Compound, Case, Theory, Remark, Result
H-terminated Si(111) (one H per surface Si atom), "ordered monolayer of the alkyne C10H18 (Si-H* + R-C≡CH → Si-CH=CHR*, R = octyl), molecules packed at 3.91 per nm², 2 to a cell", BEEF-vdW on rev-vdW-DF2 geometries, this kind of calculation missed its lab check; such changes were mostly too negative, "change in work function after coating, taken as the vacuum-level step with band bending neglected -0.97 eV"
pristine (111) facet of Au, "ordered monolayer of the thiol C11H25NS (R-SH → RS* + ½ H2, R = 11-aminoundecyl), molecules packed at 3.92 per nm², 2 to a cell", BEEF-vdW on rev-vdW-DF2 geometries, this kind of calculation missed its lab check; without the metal adatoms that real thiolates bind; such changes were mostly too negative; without the herringbone reconstruction, work function difference (coated minus uncoated) -0.93 eV
"Al2O3(0001) (α phase, clean surface)", "ordered monolayer of the phosphonic acid C18H39O3P (R-PO(OH)2 → RPO3H* + H*, R = octadecyl, H* on a surface anion), molecules packed at 3.41 per nm², 2 to a cell", rev-vdW-DF2, "this kind of calculation missed its lab check; such changes were mostly too negative; protons moved, so the layer isn't quite the equation's product; includes a rearrangement of the surface", "change in work function after coating, taken as the vacuum-level step with band bending neglected -0.06 eV"
pristine (110) facet of Mo, "ordered monolayer of the amine C18H39N (R-NH2 → RNH2*, R = octadecyl), molecules packed at 4.09 per nm², 2 to a cell", rev-vdW-DF2, this kind of calculation missed its lab check; such changes were mostly too negative, work function difference (coated minus uncoated) -2.51 eV
pristine (110) facet of W, "ordered monolayer of the alkyne C6H10 (R-C≡CH → RCC* + ½ H2, R = butyl), molecules packed at 3.54 per nm², 1 to a cell", r2SCAN+rVV10 on rev-vdW-DF2 geometries, this kind of calculation missed its lab check; such changes were mostly too negative, work function difference (coated minus uncoated) -1.22 eV
bare Ag(111), "ordered monolayer of the thiol C12H10S (R-SH → RS* + ½ H2, R = biphenyl-4-yl), 3.47 molecules per nm², 1 per cell", r2SCAN+rVV10 on rev-vdW-DF2 geometries, this kind of calculation missed its lab check; without the metal adatoms that real thiolates bind; such changes were mostly too negative, work function difference (coated minus uncoated) -0.36 eV
bare Cu(111), "ordered monolayer of the phosphonic acid C11H23O3P (R-PO(OH)2 → RPO3H* + ½ H2, R = undec-10-enyl), 3.64 molecules per nm², 1 per cell", r2SCAN+rVV10 on rev-vdW-DF2 geometries, this kind of calculation missed its lab check; such changes were mostly too negative, work function difference (coated minus uncoated) -0.77 eV
bare (-111)-oriented monoclinic HfO2 surface, "ordered monolayer of the sulfonic acid C18H38O3S (R-SO3H → RSO3* + H*, R = octadecyl, H* on a surface anion), molecules packed at 4.58 per nm², 2 to a cell", rev-vdW-DF2, this kind of calculation missed its lab check; such changes were mostly too negative, "change in work function after coating, taken as the vacuum-level step with band bending neglected -0.70 eV"
bare TiN(100), "ordered monolayer of the phosphonic acid C8H19O3P (R-PO(OH)2 → RPO3H* + ½ H2, R = octyl), 3.2 molecules per nm², 2 per cell", r2SCAN+rVV10 on rev-vdW-DF2 geometries, this kind of calculation missed its lab check; such changes were mostly too negative, work function difference (coated minus uncoated) 0.45 eV
anatase-type TiO2 with a clean exposed (101) plane, "ordered monolayer of the carboxylic acid C19H38O2 (R-COOH → RCOO* + H*, R = octadecyl, H* on a surface anion), molecules packed at 5.17 per nm², 2 to a cell", r2SCAN+rVV10 on rev-vdW-DF2 geometries, this kind of calculation missed its lab check; such changes were mostly too negative, "change in work function after coating, taken as the vacuum-level step with band bending neglected -0.92 eV"
pristine GaN(10-10), "ordered monolayer of the thiol C12H26S (R-SH → RS* + H*, R = dodecyl, H* on a surface anion), molecules packed at 4.06 per nm², 2 to a cell", BEEF-vdW on rev-vdW-DF2 geometries, this kind of calculation missed its lab check; such changes were mostly too negative, "change in work function after coating, taken as the vacuum-level step with band bending neglected -0.75 eV"
pristine (0001) facet of Co, "ordered monolayer of the sulfonic acid C8H18O3S (R-SO3H → RSO3* + ½ H2, R = octyl), molecules packed at 3.17 per nm², 1 to a cell", BEEF-vdW on rev-vdW-DF2 geometries, this kind of calculation missed its lab check; such changes were mostly too negative, work function difference (coated minus uncoated) 0.16 eV
pristine (0001) facet of Ru, "ordered monolayer of the sulfonic acid C12H26O3S (R-SO3H → RSO3* + ½ H2, R = dodecyl), molecules packed at 3.17 per nm², 1 to a cell", optB88-vdW on rev-vdW-DF2 geometries, this kind of calculation missed its lab check; such changes were mostly too negative; noisy by about 0.05 eV, work function difference (coated minus uncoated) -2.45 eV
hydroxylated α-cristobalite SiO2(101) with 4.9 OH/nm² as single silanols, "ordered monolayer of the silanetriol C12H28O3Si (O-H* + R-Si(OH)3 → O-Si(OH)2R* + H2O, R = dodecyl), molecules packed at 4.9 per nm², 2 to a cell", BEEF-vdW on rev-vdW-DF2 geometries, this kind of calculation missed its lab check; such changes were mostly too negative; the silanes aren't cross-linked, "change in work function after coating, taken as the vacuum-level step with band bending neglected -0.10 eV"
pristine Cu2O(111), "ordered monolayer of the alcohol C18H38O (R-OH → RO* + H*, R = octadecyl, H* on a surface anion), molecules packed at 4.84 per nm², 3 to a cell", optB88-vdW on rev-vdW-DF2 geometries, "this kind of calculation missed its lab check; such changes were mostly too negative; a non-stoichiometric surface may be more stable; not every molecule is bonded to the surface; protons moved, so the layer isn't quite the equation's product; includes a rearrangement of the surface", "change in work function after coating, taken as the vacuum-level step with band bending neglected -2.06 eV"
bare (-111)-oriented monoclinic ZrO2 surface, "ordered monolayer of the amine C12H27N (R-NH2 → RNH2*, R = dodecyl), molecules packed at 2.25 per nm², 1 to a cell", optB88-vdW on rev-vdW-DF2 geometries, this kind of calculation missed its lab check; such changes were mostly too negative, "change in work function after coating, taken as the vacuum-level step with band bending neglected -1.34 eV"
"Ge(100)-(2×1), with one H on each dimer atom", "ordered monolayer of the alkene C12H7F17 (Ge-H* + R-CH=CH2 → Ge-CH2CH2R*, R = 1H,1H,2H,2H-perfluorodecyl), 3.13 molecules per nm², 2 per cell", optB88-vdW on rev-vdW-DF2 geometries, this kind of calculation missed its lab check; such changes were mostly too negative, "change in work function after coating, taken as the vacuum-level step with band bending neglected 0.49 eV"
pristine (111) facet of Ir, "ordered monolayer of the thiol C8H18S (R-SH → RS* + ½ H2, R = octyl), molecules packed at 5.24 per nm², 1 to a cell", rev-vdW-DF2, this kind of calculation missed its lab check; such changes were mostly too negative, work function difference (coated minus uncoated) -2.36 eV
bare Ta(110), "ordered monolayer of the thiol C10H5F17S (R-SH → RS* + ½ H2, R = 1H,1H,2H,2H-perfluorodecyl), 3.26 molecules per nm², 1 per cell", r2SCAN+rVV10 on rev-vdW-DF2 geometries, this kind of calculation missed its lab check; such changes were mostly too negative, work function difference (coated minus uncoated) -0.25 eV